Calculated properties

| Compound | Case | Method | Remark | O K-edge absorption intensity at the top of peak 1 of 2 (as a cross section) [Mb] | Absolute height of the 2nd of 2 peaks in the oxygen K-edge absorption spectrum [Mb] |
|---|---|---|---|---|---|
| amorphous In-Zn-O with In:Zn = 5:1 | O atom (neighbours In at 2.05 Å (which has 5 O), In at 2.11 Å (6 O), In at 2.12 Å (6 O)), defect-free, melt-quenched sample 1, broadened by 1 eV, energy scale aligned to the experimental peak of ZnO | r2SCAN with a full core hole | not checked against measurements; a learned potential made the glass | 0.82 | 0.80 |